compound  space group  functional  volume [Å³/atom]
Au3VSe4  P-43m  WC  27
Sc2MoAl5  I4mm  r2SCAN  17